Simulation summary

## CuZrF6 (space group P-1)
PBEsol+DMFT results
long-time d-shell moment in the paramagnet (maximum over sites): 0.966 Bohr magnetons
maximum instantaneous local moment of a d shell: 0.986 Bohr magnetons

## ZnCoSe2 (space group P-4m2)
PBEsol+DMFT results
remark: not the ground state
long-time d-shell moment in the paramagnet (maximum over sites): 2.827 Bohr magnetons
maximum instantaneous local moment of a d shell: 2.866 Bohr magnetons

## hafnium titanium tungsten silicide (HfTiW₂Si₄) (space group Pmmm)
PBEsol+DMFT results
long-time d-shell moment in the paramagnet (maximum over sites): 0.093 Bohr magnetons
maximum instantaneous local moment of a d shell: 1.590 Bohr magnetons
quasiparticle mass enhancement: 1.022

## manganese iron silicide (MnFe₂Si₃) (space group Cmmm)
PBEsol+DMFT results
long-time d-shell moment in the paramagnet (maximum over sites): 1.385 Bohr magnetons
maximum instantaneous local moment of a d shell: 2.245 Bohr magnetons

## Cu4O3 (space group I41/amd), -0.8% biaxial strain in the (110) plane
PBEsol+DMFT results
long-time d-shell moment in the paramagnet (maximum over sites): 0.839 Bohr magnetons
maximum instantaneous local moment of a d shell: 0.944 Bohr magnetons

## Mn₄PdFe intermetallic (space group Amm2)
PBEsol+DMFT results
long-time d-shell moment in the paramagnet (maximum over sites): 0.954 Bohr magnetons
maximum instantaneous local moment of a d shell: 2.296 Bohr magnetons
quasiparticle mass enhancement: 1.871

## Mg4NiRhPt2Sb4 (space group I222)
PBEsol+DMFT results
long-time d-shell moment in the paramagnet (maximum over sites): 0.131 Bohr magnetons
maximum instantaneous local moment of a d shell: 1.075 Bohr magnetons
quasiparticle mass enhancement: 1.131

## Mn2FePd6 (space group Fmmm)
PBEsol+DMFT results
remark: not the ground state
long-time d-shell moment in the paramagnet (maximum over sites): 3.942 Bohr magnetons
maximum instantaneous local moment of a d shell: 4.038 Bohr magnetons

## chromium titanium aluminium carbide (TiCr₂AlC₂) (space group P6₃/mmc), +2% axial strain in the [0001] direction
PBEsol+DMFT results
long-time d-shell moment in the paramagnet (maximum over sites): 0.548 Bohr magnetons
maximum instantaneous local moment of a d shell: 1.987 Bohr magnetons
quasiparticle mass enhancement: 1.541

## Fe6Co5Ni (space group Immm)
PBEsol+DMFT results
long-time d-shell moment in the paramagnet (maximum over sites): 2.319 Bohr magnetons
maximum instantaneous local moment of a d shell: 2.619 Bohr magnetons

## Cr₂TiTe₂Se₂ (space group Cm), -0.5% axial strain in the [100] direction
PBEsol+DMFT results
long-time d-shell moment in the paramagnet (maximum over sites): 3.675 Bohr magnetons
maximum instantaneous local moment of a d shell: 3.852 Bohr magnetons

## Ru₃NiAl₄ intermetallic (space group Cmmm)
PBEsol+DMFT results
long-time d-shell moment in the paramagnet (maximum over sites): 0.085 Bohr magnetons
maximum instantaneous local moment of a d shell: 1.369 Bohr magnetons
quasiparticle mass enhancement: 1.164

## Nb₂Co intermetallic (space group P3̄m1), using the Nb₂Ru cell parameters
PBEsol+DMFT results
long-time d-shell moment in the paramagnet (maximum over sites): 0.880 Bohr magnetons
maximum instantaneous local moment of a d shell: 1.765 Bohr magnetons
quasiparticle mass enhancement: 2.254

## calcium nickel silver antimonide (Ca₂Ni₄AgSb₃) (space group P4̄m2)
PBEsol+DMFT results
long-time d-shell moment in the paramagnet (maximum over sites): 0.110 Bohr magnetons
maximum instantaneous local moment of a d shell: 0.957 Bohr magnetons
quasiparticle mass enhancement: 1.335

## vanadium selenide (V₃Se₄) (space group P1̄), -0.75% axial strain in the [001] direction
PBEsol+DMFT results
long-time d-shell moment in the paramagnet (maximum over sites): 2.163 Bohr magnetons
maximum instantaneous local moment of a d shell: 2.583 Bohr magnetons

## Hf₈FeCoZn₂ intermetallic (space group I4/mmm)
PBEsol+DMFT results
long-time d-shell moment in the paramagnet (maximum over sites): 0.505 Bohr magnetons
maximum instantaneous local moment of a d shell: 1.698 Bohr magnetons
quasiparticle mass enhancement: 1.439

## barium iron fluoride (Ba₂FeF₆) (space group I4/mmm)
PBEsol+DMFT results
long-time d-shell moment in the paramagnet (maximum over sites): 3.903 Bohr magnetons
maximum instantaneous local moment of a d shell: 3.915 Bohr magnetons

## lanthanum copper selenide (LaCuSe₃) (space group R3̄c)
PBEsol+DMFT results
long-time d-shell moment in the paramagnet (maximum over sites): 0.007 Bohr magnetons
maximum instantaneous local moment of a d shell: 0.320 Bohr magnetons
quasiparticle mass enhancement: 1.001

## nickel disulphide (NiS₂) (space group R3̄m)
PBEsol+DMFT results
long-time d-shell moment in the paramagnet (maximum over sites): 0.104 Bohr magnetons
maximum instantaneous local moment of a d shell: 1.121 Bohr magnetons
quasiparticle mass enhancement: 1.158

## strontium titanium hafnium oxide (SrTi₂HfO₆) (space group P6̄m2), using the SrAl₂HfO₆ cell parameters
PBEsol+DMFT results
long-time d-shell moment in the paramagnet (maximum over sites): 0.967 Bohr magnetons
maximum instantaneous local moment of a d shell: 1.322 Bohr magnetons

## tungsten niobium sulfide (WNbS₄) (space group P6̄m2)
PBEsol+DMFT results
long-time d-shell moment in the paramagnet (maximum over sites): 0.233 Bohr magnetons
maximum instantaneous local moment of a d shell: 1.690 Bohr magnetons
quasiparticle mass enhancement: 1.135

## ordered W₁.₅Mo₀.₅Si (space group Fmm2), -2% axial strain in the [100] direction
PBEsol+DMFT results
long-time d-shell moment in the paramagnet (maximum over sites): 0.081 Bohr magnetons
maximum instantaneous local moment of a d shell: 1.741 Bohr magnetons
quasiparticle mass enhancement: 1.031

## Mn₂Fe₃In₄ intermetallic (space group P3̄m1), at a pressure of 12 GPa
PBEsol+DMFT results
long-time d-shell moment in the paramagnet (maximum over sites): 3.014 Bohr magnetons
maximum instantaneous local moment of a d shell: 3.263 Bohr magnetons

## SrNi₂Ga₂ intermetallic (space group P4/nmm)
PBEsol+DMFT results
long-time d-shell moment in the paramagnet (maximum over sites): 0.095 Bohr magnetons
maximum instantaneous local moment of a d shell: 0.971 Bohr magnetons
quasiparticle mass enhancement: 1.216